Computed values

Br$_{4}$I$_{2}$Na$_{2}$Pd [No. 139] by DFT (LDA) → maximum zone-centre phonon frequency ω$_{max}$ of the modelled cell 272.0 cm^-1
CuNiSb$_{2}$ [No. 164], Al-for-Ni substitution (AlNi), Al doping level: 16.7% by DFT-r2SCAN → DOS near E$_{F}$ (about ±0.4 eV) 0.394 states/eV per atom
skutterudite LaP$_{12}$Ru$_{4}$, Co-for-Ru substitution (CoRu), sublattice concentration 1/8 by vdW-DF-C09 → DOS near E$_{F}$ (about ±0.4 eV) 0.180 states/eV per atom
Br$_{6}$CsRbSn [No. 216] by DFT-PBE → volume 38.2 Å³/atom
Mo$_{3}$S$_{4}$SeTe [No. 8], neutral interstitial Te (Te$_\text{i}$), 27-atom supercell, elemental reference states by optB88-vdW (remark: doubtful: it includes the strain energy of another functional's geometry) → ΔE$_{f}$ 5.65 eV
CdMg$_{2}$S$_{3}$Se$_{3}$Zn$_{3}$ [No. 157] by PBE+D3(BJ)+U → volume 22.6 Å³/atom
La$_{2}$Si$_{2}$O$_{7}$ (lanthanum disilicate) [No. 11], N-for-O substitution (NO) (site 4 of 5), sublattice concentration 1/28 by DFT-r2SCAN → total magnetic moment per cell 1 Bohr magnetons, highest spin moment of any atom 0.533 Bohr magnetons
GePt$_{4}$Si [No. 12] by PBE+rVV10L → DOS near E$_{F}$ (about ±0.2 eV) 0.257 states/eV per atom